formula, space group, system, method, remark, result
Cr3Zn3O8, "R-3m, no. 166", spins parallel, DFT-PBEsol, -, lattice constant a 5.883 Å; lattice constant c 14.40 Å; density 5.540 g/cm³; mean distance to the nearest neighbour 1.963 Å
Ni3Ag2In, "C2, no. 5", at 20 GPa, OFR2, -, density of states within about 0.2 eV of the Fermi level 0.687 states/eV per atom
Ca3Hg, "Cmcm, no. 63", -, DFT (r2SCAN), -, density 3.765 g/cm³; mean distance to the nearest neighbour 3.168 Å; lattice constant a 4.120 Å; lattice constant b 13.47 Å; lattice constant c 10.20 Å; mean distance from the Hg site to its 8 nearest neighbours 3.248 Å
boron antimonide, "P4_2/mnm, no. 136", +1.2% shear strain between [110] and [001], TASK, -, calculated smallest direct gap 1.110 eV
Sr2Pd3ZnGa4, P-4m2, -, DFT (r2SCAN), without LO-TO splitting, top optical phonon 192 cm-1
Ir7GeSi6, "P4/mmm, no. 123", -, DFT-PBEsol, -, density of states within about 0.4 eV of the Fermi level 0.469 states/eV per atom
ZrScP4, "P6/mmm, no. 191", -, DFT (LDA), -, density of states within about 0.2 eV of the Fermi level 0.537 states/eV per atom
Sn3S, "Pmm2, no. 25", "+3% biaxial strain in the (001) plane, other dimensions held", DFT (r2SCAN), -, "energy relative to the unstrained cell 18.30 meV/atom; mean in-plane stress, positive in tension 3.365 GPa"
Sn2TiSe3Te3, P3m1, -, r2SCAN+rVV10, -, volume 27.9 Å³/atom
Ti4AgAl5, "P4/mmm, no. 123", -, AM05, -, density of states within about 0.2 eV of the Fermi level 0.753 states/eV per atom
TaPt6Pb, "Cmmm, no. 65", Cmmm order, hybrid DFT (HSE06), doubtful: it includes the strain energy of another functional's geometry, energy relative to the P4/mmm order 61.60 meV/atom
Ga2Al6N4Sb3As, "Cm, no. 8", +4.5% uniaxial strain along [010], DFT (r2SCAN), -, "density of states within about 0.4 eV of the Fermi level 0.167 states/eV per atom; energy relative to the unstrained cell 9.852 meV/atom; uniaxial stress, positive in tension 4.148 GPa"